First-principles data

At the RPBE//rev-vdW-DF2 level, Mo(acac)3 adsorbed on Mo(110) precovered with 14.3 Al per nm² (1.75 nm² cell, acac: acetylacetonate) (remark: the same calculation in rev-vdW-DF2 missed its lab check on clean surfaces; it binds differently on the clean surface) shows a change in adsorption energy from the clean surface (positive if weaker) of 2.53 eV. At the RPBE//rev-vdW-DF2 level, atomic B adsorbed on Rh(111) precovered with 23.5 B per nm² (1.57 nm² cell) (remark: the same calculation in rev-vdW-DF2 missed its lab check on clean surfaces; the surface itself rearranges; the layer has a lower arrangement that the search missed; the search may have missed a lower arrangement of the layer; the clean surface's cell may differ in width) shows a change in adsorption energy from the clean surface (positive if weaker) of -0.35 eV. According to rev-vdW-DF2, adsorbed AlH(CH₃)₂ on CoAl(110) (mixed Al/Co termination, CH₂CHCH₂ precoverage 3.3 nm⁻²) (surface cell area 0.91 nm²) (remark: this method missed its lab check on clean surfaces; an adsorbed state may be short-lived; it may split as it lands) has a change in adsorption energy from the clean surface (positive if weaker) of 0.17 eV. According to rev-vdW-DF2, the TiCl₄ adsorbate on the aluminum-terminated (110) face of Al₃Ti already covered by 17.1 additional aluminum atoms per square nanometer (surface cell area 1.4 nm²) (remark: this method missed its lab check on clean surfaces; includes a transfer of charge that depends on the cell, and is probably overstated; it binds differently on the clean surface) has a change in adsorption energy from the clean surface (positive if weaker) of 1.78 eV. According to optB88-vdW//rev-vdW-DF2, Si₂Cl₆ on the PF₃-modified Mo₃Si(110) slab (silicon termination, initial PF₃ surface density 3.0 per nm²) (surface cell area 1.35 nm²) (remark: the same calculation in rev-vdW-DF2 missed its lab check on clean surfaces; it binds differently on the clean surface) has a change in adsorption energy from the clean surface (positive if weaker) of -0.12 eV. At the RPBE//rev-vdW-DF2 level, Ir(MeCp) adsorbed on Ir(111) precovered with 3.7 N per nm² (surface cell area 1.61 nm²) (remark: the same calculation in rev-vdW-DF2 missed its lab check on clean surfaces; the clean surface's cell may differ in width) shows a change in adsorption energy from the clean surface (positive if weaker) of 0.10 eV. At the rev-vdW-DF2 level, AlI3 adsorbed on Al/Ir-terminated IrAl(110) precovered with 2.9 PF3 per nm² (1.02 nm² cell) (remark: this method missed its lab check on clean surfaces; an adsorbed state may be short-lived; it may split as it lands) shows a change in adsorption energy from the clean surface (positive if weaker) of 0.53 eV. At the rev-vdW-DF2 level, SiH₃SiH₂* on Co/Si-terminated CoSi(100) with 1.9 EtCp/nm² (surface cell area 1.56 nm²) (remark: this method missed its lab check on clean surfaces; the clean surface's cell may differ in width) shows a change in adsorption energy from the clean surface (positive if weaker) of -0.02 eV. According to r2SCAN+rVV10//rev-vdW-DF2, COOH adsorbed on Ru(0001) precovered with 1.3 dmbd per nm² (1.59 nm² cell, dmbd: 2,3-dimethylbutadiene) (remark: the same calculation in rev-vdW-DF2 missed its lab check on clean surfaces; the clean surface's cell may differ in width) has a change in adsorption energy from the clean surface (positive if weaker) of -0.26 eV. At the RPBE//rev-vdW-DF2 level, W(CH₃)₆(ads) on Si-terminated t-WSi₂(112) with preadsorbed Si (14.5 nm⁻²) (surface cell area 1.24 nm²) (remark: the same calculation in rev-vdW-DF2 missed its lab check on clean surfaces; an adsorbed state may be short-lived; the search may have missed a lower arrangement of the layer; it binds differently on the clean surface) shows a change in adsorption energy from the clean surface (positive if weaker) of 0.51 eV. At the rev-vdW-DF2 level, MoF6 adsorbed on Si-terminated tetragonal MoSi2(112) precovered with 6.5 Cl per nm² (1.24 nm² cell) (remark: this method missed its lab check on clean surfaces; the surface itself rearranges; the layer rearranges into a higher form than its reference, and a lower one may exist; a ligand has nearly left the adsorbed molecule; may include a further rebuilding of the surface) shows a change in adsorption energy from the clean surface (positive if weaker) of 1.49 eV. At the r2SCAN+rVV10//rev-vdW-DF2 level, AlCl3 adsorbed on Al/Sc-terminated Al3Sc(111) precovered with 7.7 Br per nm² (1.16 nm² cell) (remark: the same calculation in rev-vdW-DF2 missed its lab check on clean surfaces; it binds differently on the clean surface) shows a change in adsorption energy from the clean surface (positive if weaker) of 1.16 eV. At the optB88-vdW//rev-vdW-DF2 level, AlH(CH₃)₂* on Al/Rh-terminated RhAl(110) precovered with 15.8 Al*/nm² (surface cell area 1.01 nm²) (remark: the same calculation in rev-vdW-DF2 missed its lab check on clean surfaces; a bond is so stretched that an adsorbate may be little more than its pieces; the clean surface was searched harder than the layer) shows a change in adsorption energy from the clean surface (positive if weaker) of 0.81 eV. At the r2SCAN+rVV10//rev-vdW-DF2 level, SiHCl3 adsorbed on Si-terminated NbSi2(10-12) precovered with 7.8 CH3 per nm² (1.53 nm² cell) (remark: the same calculation in rev-vdW-DF2 missed its lab check on clean surfaces; the surface itself rearranges; an adsorbed state may be short-lived; may include a further rebuilding of the surface) shows a change in adsorption energy from the clean surface (positive if weaker) of 0.07 eV. According to rev-vdW-DF2, NiCp(NO) adsorbed on Al/Ni-terminated NiAl(110) precovered with 12.8 Al per nm² (0.94 nm² cell) (remark: this method missed its lab check on clean surfaces; the surface itself rearranges; it binds differently on the clean surface) has a change in adsorption energy from the clean surface (positive if weaker) of -1.20 eV. According to rev-vdW-DF2, SiHCl₃* on Si-terminated PtSi(011) (b < a < c) at a preadsorbed Pt coverage of 17.7 nm⁻² (surface cell area 1.58 nm²) (remark: this method missed its lab check on clean surfaces; an adsorbed state may be short-lived; it may split as it lands; it binds differently on the clean surface) has a change in adsorption energy from the clean surface (positive if weaker) of -0.27 eV. According to RPBE//rev-vdW-DF2, Ni(CH2CHCH2)Cp adsorbed on Ni-terminated δ-Ni2Si(100) (axes b < a < c) precovered with 2.9 N(CH3)2 per nm² (surface cell area 1.05 nm²) (remark: the same calculation in rev-vdW-DF2 missed its lab check on clean surfaces; it binds differently on the clean surface) has a change in adsorption energy from the clean surface (positive if weaker) of 2.78 eV. At the RPBE//rev-vdW-DF2 level, AlH(CH₃)/θ-CuAl₂(001) (Al termination, I precoverage 6.8 nm⁻²) (surface cell area 1.46 nm²) (remark: the same calculation in rev-vdW-DF2 missed its lab check on clean surfaces; the surface itself rearranges; it binds differently on the clean surface) shows a change in adsorption energy from the clean surface (positive if weaker) of 0.00 eV. At the RPBE//rev-vdW-DF2 level, Ru(EtCp)2 adsorbed on Al-terminated RuAl(100) precovered with 13.6 H per nm² (surface cell area 1.61 nm²) (remark: the same calculation in rev-vdW-DF2 missed its lab check on clean surfaces; it binds differently on the clean surface) shows a change in adsorption energy from the clean surface (positive if weaker) of -0.27 eV.